r2SCAN+rVV10 gives a 2-atom Co cluster on Si(111), with one H on each top Si atom (lowest form found, including any reaction with the surface) (remark: this method missed its lab check; an atom lies within the surface; the lowest form lies wholly beneath the top layer; it reacts with the surface, and a lower structure may well be missing) a binding energy per atom against isolated adatoms (positive if bound) of 0.19 eV.